formula; space group; case; method; volume per atom [Å^3/atom]
ThPt3B2; Cmmm; no spin; r²SCAN; 15
GaNbSbO5; C2/c; -; r2SCAN+rVV10; 13
Sr3Cu2O4; Cmcm; -; r²SCAN; 15
BeMnO2; P4_12_12; -; r2SCAN+U; 10
Zn3BN3; P31c; -; r²SCAN; 12
Cu2RuTe3; Pmn21; no spin; r2SCAN+rVV10; 20
Zn2TeS; Pca2_1; -; r2SCAN+rVV10; 23
TaNb2Se5; P21/m; -; r2SCAN+rVV10; 21
NaV3O8; P2_1/m; -; r2SCAN+rVV10; 12
Li3Y2Fe5Te10; C2/m; -; r²SCAN; 25
Si8C7ONH; P3m1; -; r²SCAN; 10
MnSc2AlO6; P-6m2; -; r²SCAN; 11
Mn2Hf3MoN3; P4/nmm; -; r²SCAN; 13
ZrB3; P6_3/mmc; -; r²SCAN; 11
Mg3Mn2N4; C2/m; -; r²SCAN; 11
Li2MgCdHfO5; P1; -; r²SCAN; 10